DFT results

DFT-PBEsol predicts that CoNbTaSi$_{2}$ [#44] (remark: doubtful: it relaxed to a cell whose proportions differ from the given one's by over 8%) has a polycrystalline transverse sound velocity of 3.859 km/s and an elastic Debye temperature θ$_{D}$ of 531.8 K.
DFT (LDA) gives a neutral P-on-Sn antisite defect (3-fold site) in Sn$_{3}$P$_{4}$ [#166] (supercell of 28 atoms) a D(E) averaged from about 0.4 eV below to about 0.4 eV above E$_{F}$ of 0.320 states/eV per atom.